Formula, Symmetry, Case, Functional, Remark, Result
LaPt3 intermetallic, "Pm-3m, no. 221", -, HISS, doubtful, Fermi-surface average of vF 5.350 10⁵ m/s
MoNi2Cu, P4/mmm, -, r²SCAN, doubtful, Fermi-surface average of vF 3.630 10⁵ m/s
Al3Zr, P4/mmm, -, PBEsol, doubtful, Fermi-surface average of vF 4.473 10⁵ m/s; c-axis Drude plasma frequency 5.795 eV
Nb2Ag intermetallic, "I4/mmm, no. 139", -, LAK, doubtful, Fermi-surface average of vF 5.243 10⁵ m/s
BaAgSn intermetallic, "P-6m2, no. 187", -, r²SCAN, -, Fermi-surface average of vF 5.073 10⁵ m/s
Sc2RuPt, P4/mmm, -, LDA, doubtful, Fermi-surface average of vF 4.990 10⁵ m/s
B2 AlPt, "Pm-3m, no. 221", -, optB88-vdW, doubtful, Fermi-surface average of vF 9.231 10⁵ m/s
LaCo intermetallic, "R-3m, no. 166", -, MS-PBEl, -, Fermi-surface average of vF 1.824 10⁵ m/s
PtCoO2 delafossite, -, -, PBEsol, doubtful: two programs disagree under PBEsol, Fermi-surface average of vF 6.260 10⁵ m/s
ScNb2Mg intermetallic, "P4/mmm, no. 123", -, LDA (VWN), -, Fermi-surface average of vF 2.683 10⁵ m/s
SrMgIrGa intermetallic, "R3m, no. 160", using the SrMgNiGa cell parameters, rVV10, doubtful, Fermi-surface average of vF 4.555 10⁵ m/s
AuInPd2 intermetallic, "P4mm, no. 99", -, r2SCAN+D3(BJ)-ATM, doubtful, Fermi-surface average of vF 7.863 10⁵ m/s
BaNa2La, P4/mmm, -, HSE06, doubtful, Fermi-surface average of vF 2.953 10⁵ m/s
MgRh2In intermetallic, "Fm-3m, no. 225", -, r²SCAN, doubtful, Fermi-surface average of vF 7.337 10⁵ m/s
Au2AgZn intermetallic, "Pm, no. 6", -, BEEF-vdW, doubtful, Fermi-surface average of vF 10.28 10⁵ m/s
ZnYGaSn intermetallic, "Pmmm, no. 47", -, WC, doubtful, Fermi-surface average of vF 6.463 10⁵ m/s